Task: estimate the PBE result for orthorhombic Hg₂Zn₂SeTe₃ (Pmm2).
Answer: volume 31 A^3/atom

Q: What does PET-MAD-S 1.6 (machine-learned potential) give for 3C-SiC (F-43m) (-0.5% biaxial strain in the (001) plane)?
A: The elastic strain energy is 0.637 meV atom⁻¹ and the avg. in-plane stress (+ = tension) is -1.989 GPa.

Q: What does PBEsol give for monoclinic SnCO₄ (P2)?
A: The formation enthalpy is -1.2 eV atom⁻¹.

Task: estimate the LDA result for FeNi2 (Cmcm) (remark: doubtful: it includes the strain energy of another functional's geometry).
Answer: formation enthalpy 0.0 eV atom⁻¹